BeGa2SiN4 (I-42m) by SevenNet-0 (machine-learned potential) (remark: without LO-TO splitting) => top optical phonon 773 cm-1
monoclinic Pb₃Se₄ (C2/m, no. 12), fixed Sn₃Se₄ cell by HSE12s+SOC => density of states within about 0.2 eV of the Fermi level 0.373 states/eV per atom
HfZr2 (P6/mmm) by HSE03 => volume 22.7 Å³/atom
monoclinic SrGa₂O₄ (C2, no. 5), fixed SrAl₂O₄ cell by r²SCAN => mean distance to the nearest neighbour 1.913 Å, mean distance from the Ga site to its 4 nearest neighbours 1.829 Å
rhombohedral HGaO₂ (R3m, no. 160) by HSE => calculated band gap 5.62 eV; vs experiment: HGaO2 (α, Pnma): optical gap = 5.27 eV (direct allowed transition, sol-gel dip-coated film on quartz, UV-VIS absorption)
Cs2KCuF6 (Fm-3m), -0.8% biaxial strain in the (111) plane by HSE => calculated band gap 4.19 eV
orthorhombic ordered Sn₀.₅Ge₀.₅ (Pmna, no. 53), uniaxial [010] strain of +2%, laterally clamped by HSE => energy relative to the unstrained cell 3.449 meV/atom, uniaxial stress, positive in tension 1.930 GPa
orthorhombic In₂S (Cmcm, no. 63), (001) biaxial strain, ε = -1.5% by PET-OMat-S (machine-learned potential) => volume 25.5 Å³/atom
Cd2Ga2S5 (P-3m1) by LDA => calculated smallest direct gap 0.225 eV
trigonal ordered TiMoS₂.₅Te₁.₅ (P3m1, no. 156), uniaxial [11̄00] strain of +1.5% by r2SCAN+D3(BJ) => volume 21.3 Å³/atom
monoclinic ordered Sn₀.₈₇₅Ge₀.₁₂₅AsSe (P2, no. 3), at 3 gigapascals by PET-OMat-S+D3(BJ) (machine-learned potential) => lowest optical phonon at the zone centre (negative if imaginary) 22.61 cm⁻¹
cubic ordered HfGa₀.₅Al₀.₅ (Fm3̄m, no. 225) by MACE-MPA-0 (machine-learned potential) (remark: without LO-TO splitting) => top optical phonon 245 cm-1
monoclinic SrInClBr₂ (P2₁/m, no. 11) by r²SCAN => lattice constant a 7.722 Å, lattice constant b 4.713 Å, lattice constant c 9.490 Å, density 3.826 g/cm³, mean distance to the nearest neighbour 3.047 Å, β of the conventional cell 92.05 °
PtPbBiO6 (P312), +1.2% biaxial strain in the (0001) plane by HSE (remark: without LO-TO splitting) => top optical phonon 578 cm-1
Nb3AsP2 (P-6m2) by GGA-PBEsol (remark: doubtful) => phonon-limited resistivity at 300 K 22.7 μΩ cm
orthorhombic Ta₆AgAu₃ (Amm2, no. 38) by EAM (force field) (remark: doubtful: it relaxed to a cell whose proportions differ from the given one's by over 8%; without LO-TO splitting) => top optical phonon 160 cm-1